Q: What does r²SCAN give for the (105) surface of Mg7Au2In (space group I4/mmm)?
A: The surface formation energy is 0.8 J m-2.

Task: estimate the r²SCAN result for a (1 1 1)-oriented Mg3MnNi2 surface (space group Fd-3m).
Answer: surface formation energy 1.2 J m-2